SrBe2N2 (space group I4/mcm), (100) surface, 8.4 Å film | GGA-PBEsol | electron affinity: 3.02 eV
LiAuC2 (space group P-6m2), (11-20) surface, 13.1 Å film | GGA-PBEsol | electron affinity: 5.01 eV
Ba2 F1 O3 Y1 (space group P4/nmm, no. 129), (100) face, 10.8 Å film | HSE | electron affinity: 0.84 eV
Ge1 Hg1 Se1 (space group P2₁/m, no. 11), (100) face, 11.8 Å film | SCAN+rVV10 | electron affinity: 4.32 eV